Task: estimate the r²SCAN+rVV10 result for K6NbSbSe8 (R3, No. 146) (remark: doubtful: it includes the strain energy of another functional's geometry).
Answer: E_f -1.2 eV per atom

Task: estimate the r2SCAN result for LuScGe2O7 (C2, No. 5) (remark: doubtful: it includes the strain energy of another functional's geometry).
Answer: E_f -2.8 eV per atom

Task: estimate the PET-OMat-S (machine-learned potential) result for CoAg (P4/nmm, No. 129).
Answer: E_f 0.2 eV per atom

Task: estimate the PBE result for In3P2As (I-4m2).
Answer: E_f -0.2 eV per atom

Q: What does PBE give for Ba4Ti2PtO10 (Cmce)?
A: The E_f is -2.6 eV per atom.

Task: estimate the PBEsol result for KLi3Nb4O12 (R3, No. 146).
Answer: E_f -2.6 eV per atom

Task: estimate the PW91 result for a sheet of HfSnSeSTe2 (remark: doubtful: it includes the strain energy of another functional's geometry).
Answer: E_f -0.6 eV per atom

Task: estimate the PBE result for tetragonal KSbF6 (P42/mcm, No. 132).
Answer: E_f -2.6 eV per atom

Task: estimate the PBE result for Ge2Sb2Se3S2 (Cm, No. 8) (remark: doubtful: it includes the strain energy of another functional's geometry).
Answer: E_f -0.2 eV per atom

Q: What does PET-MAD-S 1.6 (machine-learned potential) give for BaSrBi (Imm2, No. 44)?
A: The E_f is -1.0 eV per atom.

Q: What does PBE+D3(BJ) give for 4Ha-NbSe2?
A: The E_f is -0.9 eV per atom.

Q: What does PBEsol give for TiTaNbC3 (I4mm, No. 107) (remark: doubtful: it includes the strain energy of another functional's geometry)?
A: The E_f is -0.8 eV per atom.

Q: What does LDA give for a nanosheet of Janus PtSSe (1 layer thick) (remark: doubtful: it includes the strain energy of another functional's geometry)?
A: The E_f is -0.4 eV per atom.

Q: What does rev-vdW-DF2 give for Al3PAs2 (P3m1, No. 156) (remark: doubtful: it includes the strain energy of another functional's geometry)?
A: The E_f is -0.6 eV per atom.

Task: estimate the LDA result for WAl5 (P6322, No. 182).
Answer: E_f -0.2 eV per atom

Task: estimate the rVV10 result for a sheet of WMoSe4 (Pmma) (1 layer).
Answer: E_f -0.4 eV per atom

Q: What does PET-OMAD-S (machine-learned potential) give for HfZr3N4 (P-3m1)?
A: The E_f is -1.9 eV per atom.

Task: estimate the PBEsol result for TiW4 (R-3m, No. 166) (remark: doubtful: it includes the strain energy of another functional's geometry).
Answer: E_f -0.1 eV per atom

Q: What does LDA give for LaY3Se4 (Pm-3m)?
A: The E_f is -1.9 eV per atom.

Q: What does r2SCAN give for InGaSSe (P-6m2, No. 187) (remark: doubtful: it includes the strain energy of another functional's geometry)?
A: The E_f is -0.7 eV per atom.

Task: estimate the PBE result for GaB2Al3N6 (P31m, No. 157).
Answer: E_f -1.0 eV per atom

Task: estimate the PBE result for Zn6SeSTe4 (C222, No. 21).
Answer: E_f -0.5 eV per atom

Task: estimate the rev-vdW-DF2 result for CrPS4 (C2/m).
Answer: E_f -0.5 eV per atom

Task: estimate the PET-OMat-S (machine-learned potential) result for ScInN2 (C2/m).
Answer: E_f -0.8 eV per atom

Q: What does PBE give for HfZr2W3N6 (P3, No. 143) (remark: doubtful: it includes the strain energy of another functional's geometry)?
A: The E_f is -1.1 eV per atom.

Q: What does PBEsol give for CsLiBr2 (P4/nmm)?
A: The E_f is -1.8 eV per atom.

Task: estimate the rev-vdW-DF2 result for Ge2SSe (Pmn21, No. 31).
Answer: E_f -0.3 eV per atom

Task: estimate the LDA result for MgZn3Ge4O12 (C2) (remark: doubtful: it includes the strain energy of another functional's geometry).
Answer: E_f -2.0 eV per atom

Q: What does optB88-vdW give for Ag2Au (C2/c, No. 15) (remark: doubtful: it includes the strain energy of another functional's geometry)?
A: The E_f is -0.1 eV per atom.

Task: estimate the r2SCAN result for AgInI2 (I4/mcm, No. 140) (remark: doubtful: it includes the strain energy of another functional's geometry).
Answer: E_f -0.5 eV per atom

Task: estimate the PET-OMAD-S+D3(BJ) (machine-learned potential) result for a sheet of Zr2TiS3Se3 (R3) (1 layer).
Answer: E_f -1.3 eV per atom

Experimentally, PbO (phase not stated) has a formation enthalpy of -217.86 kJ/mol (298 K).
Q: What does LDA give for PbO (Pmn21) (remark: doubtful: it includes the strain energy of another functional's geometry)?
A: The E_f is -1.3 eV per atom.